Computed values

Pca2₁ ZrO2 with 6.25% Y on cation sites, compensated by vacancies on 1.56% of O sites, clamped to the polar phase's (001) plane at -3% biaxial strain, in its own lowest orientation, one quasi-random Zr30Y2O63 cell | r2SCAN (remark: not checked against measurements) | energy relative to the polar Pca21 film: -58.8 meV per formula unit
gaseous MnBr3, name: manganese tribromide | ωB97M-V//ωB97X-D3(BJ) (remark: not checked against measurements; spin-contaminated) | vertical ionization energy: 10.27 eV
gaseous OBr2⁻, doublet, anion of: oxygen dibromide | ωB97X-D3(BJ) | shortest O-Br distance (center to ligand): 1.783 Å | longest O-Br distance (center to ligand): 2.434 Å | Br-O-Br angle: 110 degrees
CH3C(CH3)O/Rh(111) adsorption system | r2SCAN+rVV10//rev-vdW-DF2 (remark: the same calculation in rev-vdW-DF2 missed its lab check on binding energies; the slab's lower magnetic state isn't used) | harmonic free energy of adsorption at 10 Pa (200 °C): 0.18 eV | harmonic free energy of adsorption at 10 Pa (300 °C): 0.47 eV | harmonic free energy of adsorption at 10 Pa (400 °C): 0.75 eV
amorphous InGaZnO_x (In/Ga/Zn molar ratio 5/1/6), O atom (bonded to 4 Zn at 1.91 to 2.34 Å), defect-free, quenched sample 1 | r2SCAN (remark: such values missed their lab check; a learned potential made the glass) | quadrupole coupling C_Q of ¹⁷O: 4.56 MHz | field-gradient asymmetry η: 0.60
SiH3(NMe2) adsorbed on fluorinated wurtzite ZnO(10-10), with 11.9 F per nm², coverage 0.75 per nm², intact | r2SCAN+rVV10 (remark: the surface is metastable, as it has a lower form; at best metastable, as a reacted form is lower in r2SCAN+rVV10; a bond of the surface opens) | shortest bond from adsorbate N to surface Zn: 2.04 Å | largest change in Si-N bond length on adsorption: 0.079 Å | largest change in C-N bond length on adsorption: 0.038 Å | largest change in Si-H bond length on adsorption: -0.011 Å
amorphous In-Ga-Zn oxide (In:Ga:Zn = 1:3:6), In atom (neighbours O at 2.06, 2.08, 2.14, 2.23, 2.30 and 2.32 Å; nearest metal Zn at 3.01 Å; 4.32 Å from the defect) at an O vacancy holding two H (charge +1; as two H on metals; the missing O was bonded to 4 Zn; nearest metals Zn at 1.8 Å, Zn at 2.1 Å, Zn at 2.5 Å, Zn at 2.8 Å and Ga at 3.4 Å) | LAK on r2SCAN geometries (remark: a learned potential made the glass; the structure isn't a minimum in HSE06; this form is never the stable one in HSE06) | net s spin on the atom (in its PAW sphere): -0.003 electrons | net p spin on the atom (in its PAW sphere): -0.001 electrons | net d spin on the atom (in its PAW sphere): 0.003 electrons
atomic Si adsorbed on Si-terminated tetragonal MoSi2(112) precovered with 7.3 Si per nm², 1.24 nm² cell | rev-vdW-DF2 (remark: the surface itself rearranges; the layer rearranges into a lower form than its reference; the search may have missed a lower arrangement of the layer) | shortest bond from adsorbate Si to surface Si: 2.43 Å | shortest bond from adsorbate Si to surface Mo: 2.92 Å
polar orthorhombic (Pca21) Hf0.5Zr0.5O2 with La on 6.25% of the cation sites and compensating vacancies on 1.56% of the O sites, (111) film at -1% biaxial strain, one quasi-random Hf15Zr15La2O63 cell | r2SCAN+rVV10 | mean Born effective charge of La: 4.32 e | mean Born effective charge of Hf: 5.23 e | mean Born effective charge of Zr: 5.29 e | mean Born effective charge of O: -2.64 e
reaction of GaF3 with N2H4 to form Ga(NH2NH)F2 and HF in the gas phase | PW6B95-D3(BJ)//ωB97X-D3(BJ) | reaction enthalpy at 298 K: 30.1 kJ/mol
Ru(0001) with one hcp-bound O atom per four top-layer Ru atoms (2×2 periodicity), Si atom (bonded to 3 Cl and Si) of intact adsorbed Si2Cl6, coverage 0.99 per nm² | RPBE ΔSCF on r2SCAN+rVV10 geometries (remark: not checked against measurements; at best metastable, as a reacted form is lower) | core-level Si 2p3/2 binding-energy shift (relative to Si bonded to 3 Cl and Si in gaseous Si2Cl6, after adding the adsorbate-free surface's work function): -2.41 eV
a-SiO2 slab carrying 1.4 free OH per nm² of surface, etch step (*O)2SiF2 + HF(g) + HF(g) → (*O)SiF3 + *OH + HF(g) (HF breaking the Si-O back bond, with a second HF as the proton's relay; once the site has reacted with 1 HF), at the Si that starts bonded to F at 1.58, F at 1.58, O at 1.59 and O at 1.60 Å, whose 1.60 Å bond breaks, 1.45 nm² cell | rev-vdW-DF2//r2SCAN+rVV10 (remark: r2SCAN+rVV10 missed its lab check on barriers; a lower adsorbed state, with the proton already passed, may exist; one patch of a glass that a learned potential made; one site of one small amorphous model; the surface is metastable, as it has a lower form) | activation barrier (from the adsorbed state): 0.61 eV
α-Al2O3(0001) (hydroxylated, bridging OH: 15.3 nm⁻²), band of the Al-O stretch of OH bonded to two Al (mixed with the motion of the slab's own bonds; one mode per cell) at the reacting site after the step O-H* + SiCl4 → O-SiCl3* + HCl, 1.4 nm² cell | PBEsol (remark: not checked against measurements; the product may have lower forms; less sure, as it couples to atoms that were held; rough, from few k-points) | infrared intensity (per cell, summed over both in-plane directions): 100 km/mol
reaction Ti(CH3)* → Ti* + CH3* on Si-terminated C49-TiSi2(021) (axes a < c < b) | r2SCAN+rVV10//rev-vdW-DF2 (remark: this method puts whole depositions too far uphill) | reaction energy (each species adsorbed separately): -0.40 eV
amorphous Si3N4 surface terminated with 4.3 NH2 and 4.3 NH per nm², etch step (*N)2SiF2 + HF(g) → (*N)SiF3 + *NH (HF breaking the Si-N back bond; once the site has reacted with 1 HF; the site also has a dative bond to *NH), at the Si that starts bonded to F at 1.64, F at 1.68, N at 1.86, N at 1.96 and N at 1.97 Å, whose 1.86 Å bond breaks, 1.16 nm² cell | r2SCAN+rVV10 (remark: its edge-sharing tetrahedra may be unusually reactive; one patch of a glass that a learned potential made; one site of one small amorphous model; the surface is metastable, as it has a lower form) | zero-point correction to the reaction energy (from the separated reactants to the product): 0.21 eV
reaction TiCpCl3* → Ti(cyclo[CCHCHCHCH])Cl3* + H* on Al-terminated Al3Ti(110) | r2SCAN+rVV10//rev-vdW-DF2 (remark: the same calculation in rev-vdW-DF2 missed its lab check; may include the slab's own magnetism) | activation barrier from the adsorbed reactant: 1.03 eV | energy of the transition state relative to the gas-phase reactant: -0.09 eV
reaction Al(EtCp)I* → Al(EtCp)* + I* on Al/Ni-terminated NiAl(110) | r2SCAN+rVV10//rev-vdW-DF2 (remark: this method puts whole depositions too far uphill) | reaction energy (each species adsorbed separately): -0.77 eV
amorphous InGaZnO4 with a low mass density of 4.75 g cm⁻³, metal atom (of those within 4 Å) whose 1s level changes most at interstitial H (charge +1) | HSE06 on r2SCAN geometries (remark: such values missed their lab check; a learned potential made the glass; some sites aren't minima in HSE06; some sites include a lasting rearrangement of the glass) | size of the quadrupole coupling C_Q of ⁶⁷Zn (mean over 11 sites where that is Zn): 35.9 MHz | size of the quadrupole coupling C_Q of ⁶⁷Zn (lowest of 11 sites where that is Zn): 9.7 MHz | size of the quadrupole coupling C_Q of ⁶⁷Zn (highest of 11 sites where that is Zn): 56.6 MHz | scatter (1σ) of the size of the quadrupole coupling C_Q of ⁶⁷Zn (over 11 sites where that is Zn): 17.3 MHz | size of the quadrupole coupling C_Q of ⁶⁷Zn (mean over the 4 sites where it's bonded to 3 O): 51.8 MHz | size of the quadrupole coupling C_Q of ⁶⁷Zn (mean over the 7 sites where it's bonded to 4 O): 26.9 MHz
Li1 Se2 Zr1 [P-3m1], r2SCAN structure | PBEsol (remark: the lattice has imaginary phonons at 295 K in one or more functionals) | mean Fermi velocity: 5.65 ×10⁵ m/s
interface between bcc Mo(110) and C49-type ZrSi2(001), listed from the bottom up, matched at 12:3 surface cells, strained by up to 1.9%, each crystal's close-packed rows turned from the last one's by 17° | r2SCAN (remark: this method missed its lab check; an idealized interface) | work of adhesion (between the lower Mo and the upper ZrSi2): 3.53 J/m²
4H-SiC, nearest-neighbor H(i)–N(i) pair, in its lowest form at each charge | DD-r2SCAN (remark: not checked against measurements) | relaxation volume (charge 0): 12.6 Å³ | slope of the formation energy with tensile biaxial strain in the (001) plane (charge 0): -385 meV/% | slope of the formation energy with tensile strain under uniaxial stress along [100] (charge 0, minimum over orientations): -214 meV/% | slope of the formation energy with tensile strain under uniaxial stress along [100] (charge 0, maximum over orientations): -33 meV/%
gas-phase protolysis Ti(N(CH3)2)4 + CH3OH → Ti(N(CH3)2)3(CH3O) + HN(CH3)2 | ωB97M-V//ωB97X-D3(BJ) | Eckart tunneling factor at the highest transition state (100 °C): 1 | Eckart tunneling factor at the highest transition state (200 °C): 1 | Eckart tunneling factor at the highest transition state (300 °C): 1 | Eckart tunneling factor at the highest transition state (400 °C): 1
amorphous In-Ga oxide (In:Ga = 3:1), O atom (neighbours In at 2.06 Å (which has 4 O), In at 2.09 Å (6 O), Ga at 2.18 Å (5 O), In at 2.22 Å (5 O)), defect-free, quenched sample 2, 1 eV broadening, energy scale calibrated to ZnO's measured peak | LAK with a full core hole on r2SCAN geometries (remark: such values missed their lab check; a learned potential made the glass) | onset of the O K-edge absorption (where the cross-section reaches 0.25 Mb): 531.64 eV | centroid of the O K-edge absorption (over 528 to 548 eV): 538.30 eV | peak energy of the O K-edge absorption (1st of 3 peaks): 533.4 eV | peak energy of the O K-edge absorption (2nd of 3 peaks): 537.2 eV | peak energy of the O K-edge absorption (3rd of 3 peaks): 540.5 eV
Si, Ta(i) | HSE06 | distance from the Ta atom to its nearest neighbour, Si (charge +2): 2.50 Å | distance from the Ta atom to its nearest neighbour, Si (charge +1): 2.43 Å | distance from the Ta atom to its nearest neighbour, Si (charge 0): 2.42 Å | distance from the Ta atom to its nearest neighbour, Si (charge -1): 2.42 Å
bixbyite In2O3, nearest-neighbor N(O)–Si(In) pair, charge +1, spin 1/2, on the In site with 6 O at a mean 2.19 Å, about C1 symmetry, nucleus: Si with 4 O at 1.68 to 1.69 Å, part of the defect, 2.82 Å from the atom with the most spin | r2SCAN on HSE06 geometries (remark: this charge is never the stable one; the isotropic part lacks core polarization) | isotropic ²⁹Si hyperfine coupling a: 6.76 MHz | axial ²⁹Si hyperfine coupling b (A∥ = a + 2b): -0.27 MHz
bare AlN(10-10), surface N atom (bonded to H and 3 Al; level with the adsorbate-free surface's top heavy atom) beside reacted HF (split into F (on Al) and H (on N)), coverage 1.08 per nm² | r2SCAN ΔSCF on r2SCAN+rVV10 geometries (remark: its lab check passed, but had no case like this; other products may be lower) | core-level N 1s binding energy (from the vacuum level of the adsorbate-free surface, calibrated to one measured line): 402.30 eV | core-level N 1s binding-energy shift (relative to the substrate's own line): 1.19 eV | initial-state part of the N 1s shift (relative to the substrate's own line): 0.36 eV | final-state (screening) part of the N 1s shift (relative to the substrate's own line): 0.83 eV
amorphous InGaZnO_x (In/Ga/Zn molar ratio 5/1/3), O atom (bonded to 2 In and 2 Zn; 3.58 Å from the defect) at interstitial H (charge -1; as H on metal; nearest metals Zn at 1.7 Å, In at 1.7 Å, Zn at 2.5 Å, In at 3.1 Å and In at 3.3 Å) | HSE06 on r2SCAN geometries (remark: such values missed their lab check; a learned potential made the glass; usually not the lowest form at this charge) | quadrupole coupling C_Q of ¹⁷O: 2.41 MHz
P substituting for Ni at the coincidence interface of NiAl(110) with Si-terminated 3C-SiC(111), substituting on the most open Ni site, one solute atom per 1.16 nm², matched at 10:14 surface cells, rotated by 10.9°, SiC strained by 1.4% and -0.6% | r2SCAN (remark: not checked against measurements; an idealized interface, with no sites tried inside the SiC) | segregation energy from a substitutional site in bulk NiAl (negative if bound): -1.01 eV
gas-phase ion-pair formation e⁻ + Cu(OH)(dmap) → Cu(dmap)⁺ + OH⁻ + e⁻, dmap: 1-dimethylamino-2-propoxo | ωB97M-V//ωB97X-D3(BJ) (remark: not checked against measurements) | thermochemical threshold energy at 0 K: 8.63 eV
amorphous In-Zn-O with In:Zn = 2:1, O atom (bonded to 4 In; 2.95 Å from the defect) at an O vacancy holding one H (charge -1; as H on metal; the missing O was bonded to 3 In; nearest metals In at 1.5 Å, In at 2.1 Å, In at 2.4 Å, Zn at 2.4 Å and In at 3.6 Å) | r2SCAN (remark: not checked against measurements; a learned potential made the glass; it may ionize in a larger cell; metals trap two of the electrons, and in HSE06 such forms are almost never as stable as charge +1; includes a lasting rearrangement of the glass; without the cell's charged background, about 0.2 eV higher per unit of positive charge; with the core hole its sign may differ) | initial-state O 1s binding-energy shift (relative to its element's mean in the defect-free film): 0.04 eV | initial-state O 1s binding-energy shift (relative to the same atom without the defect): -0.01 eV
clean Mo(110) surface, reaction AcOH → C2H3O* + O* + H* (in which further bonds part too; AcOH = acetic acid), 1.12 nm² cell | rev-vdW-DF2//r2SCAN+rVV10 (remark: r2SCAN+rVV10 missed its lab check on barriers; the adsorbed molecule has a nearly broken bond) | activation barrier (from the adsorbed state): 0.48 eV
splitting of SiH3SiH2SiH2* into SiH3SiH2* and SiH2* on the Mo3Si(110) surface with silicon as the outermost layer | r2SCAN+rVV10//rev-vdW-DF2 (remark: not checked against measurements; an adsorbate has partly split) | reaction energy (each species adsorbed separately): -1.04 eV